La5Ni2Sn (I4/mcm), (112) slab
functional: learned potential, on a structure that it relaxed and DFT didn't
MLIP adsorption energy of H (MLIP-relaxed structure, no DFT relaxation): -0.83 eV
MLIP adsorption energy of C (MLIP-relaxed structure, no DFT relaxation): 1.12 eV
E_ads(H) − E_ads(C) from an MLIP (MLIP-relaxed structure, no DFT relaxation): -1.96 eV